First-principles data

[MACE-MPA-0 (machine-learned potential)] LiAg4Zn4 (space group I4/mmm): Hill shear modulus = 22.25 GPa, VRH Young's modulus = 60.32 GPa, C11 = 108.3 GPa, C12 = 34.72 GPa, C13 = 62.41 GPa, C33 = 93.98 GPa
[PET-OMat-S (machine-learned potential)] InAl2BSb4 (space group P-4m2): Hill shear modulus = 26.68 GPa, VRH Young's modulus = 68.30 GPa, C11 = 89.59 GPa, C12 = 24.75 GPa, C13 = 38.57 GPa, C33 = 83.22 GPa
[PET-OMAD-S (machine-learned potential)] Ti2Ir (space group I4/mcm): Hill shear modulus = 16.34 GPa, VRH Young's modulus = 47.21 GPa, C11 = 165.8 GPa, C12 = 162.0 GPa, C13 = 96.67 GPa, C33 = 236.1 GPa
[MACE-MPA-0 (machine-learned potential)] In2SnSe (space group Amm2): Hill shear modulus = 6.85 GPa, VRH Young's modulus = 19.03 GPa, maximum zone-centre phonon frequency ω_max of the modelled cell = 175.1 1/cm, ΔE relative to the I-42d configuration = 28.92 meV atom⁻¹, ν (Hill average) = 0.389, v_L (polycrystal) = 2.723 km/s
[EAM (force field)] FePt6Au (space group P4/mmm): Hill shear modulus = 59.52 GPa, VRH Young's modulus = 166.0 GPa, C11 = 332.8 GPa, C12 = 243.0 GPa, C13 = 232.1 GPa, C33 = 287.3 GPa
[DFT-r2SCAN] Cs2KRbTe6 (space group Cm): Hill shear modulus = 7.26 GPa, VRH Young's modulus = 18.30 GPa, ν (Hill average) = 0.259, v_L (polycrystal) = 2.257 km/s, S-wave velocity of the polycrystalline material = 1.286 km/s
[PET-MAD-S 1.6 (machine-learned potential)] Ba3Hg4Ge2 (space group C2/m): Hill shear modulus = 21.25 GPa, VRH Young's modulus = 53.27 GPa, ν (Hill average) = 0.253, v_L (polycrystal) = 2.832 km/s, S-wave velocity of the polycrystalline material = 1.628 km/s, elastic Debye temperature θ_D = 170.8 K
[PET-OMAD-S (machine-learned potential)] Ba2BiI (space group R-3m): Hill shear modulus = 10.95 GPa, VRH Young's modulus = 27.60 GPa, C11 = 37.99 GPa, C12 = 12.90 GPa, C13 = 13.12 GPa, C33 = 23.26 GPa
[PET-OMat-S (machine-learned potential)] PtCo3 (space group Imm2): Hill shear modulus = 94.86 GPa, VRH Young's modulus = 240.0 GPa, ν (Hill average) = 0.265, v_L (polycrystal) = 4.849 km/s, S-wave velocity of the polycrystalline material = 2.742 km/s, elastic Debye temperature θ_D = 394.0 K
[rVV10] PPbF7 (space group P-1): Hill shear modulus = 15.92 GPa, VRH Young's modulus = 41.80 GPa, ν (Hill average) = 0.313
[rigid-ion Morse (force field)] Sc2MnTiO6 (space group R3): Hill shear modulus = 87.99 GPa, VRH Young's modulus = 226.2 GPa, C11 = 306.9 GPa, C12 = 126.5 GPa, C13 = 109.3 GPa, C33 = 277.9 GPa
[MACE-MPA-0 (machine-learned potential)] AlGa3Sb2As2 (space group R3m): Hill shear modulus = 27.10 GPa, VRH Young's modulus = 69.45 GPa, C11 = 95.92 GPa, C12 = 34.84 GPa, C13 = 27.28 GPa, C33 = 105.8 GPa
[PET-OMat-S (machine-learned potential)] VMoP2 (space group P6_3/mmc): Hill shear modulus = 135.0 GPa, VRH Young's modulus = 325.5 GPa, C11 = 285.9 GPa, C12 = 85.53 GPa, C13 = 134.5 GPa, C33 = 430.3 GPa
[PET-OMat-S (machine-learned potential)] SnTe3 (space group P4/nmm): Hill shear modulus = 11.92 GPa, VRH Young's modulus = 32.78 GPa, C11 = 64.71 GPa, C12 = 46.03 GPa, C13 = 25.58 GPa, C33 = 70.28 GPa
[PET-OMat-S (machine-learned potential)] TaGeSb (space group P4/nmm): Hill shear modulus = 71.87 GPa, VRH Young's modulus = 181.3 GPa, C11 = 178.5 GPa, C12 = 108.6 GPa, C13 = 73.51 GPa, C33 = 279.1 GPa
[MACE-MPA-0 (machine-learned potential)] Sc4RhCu3 (space group P4/mmm): Hill shear modulus = 44.35 GPa, VRH Young's modulus = 114.4 GPa, C11 = 143.6 GPa, C12 = 65.13 GPa, C13 = 61.47 GPa, C33 = 151.9 GPa